LaAlO₃ (amorphous), reaction Al-O + HCl → Al-Cl + H-O of one molecule with one Al-O bond, in the product, attacked Al[4O] on a representative 1.76 Å bond, leaving O[2Al, 1La] at 120° and 134° to the bond
functional: r2SCAN+rVV10
remark: a learned potential made the glass; other bonds change too; the molecule falls apart with no barrier; the attacked bond doesn't fully break
interatomic distance from the attacked Al center to the leaving-group O: 1.91 Å
Al–Cl_mol distance at the attacked Al: 2.38 Å
r(Cl_mol···H_transferred): 2.89 Å
r(leaving O···transferred H): 0.99 Å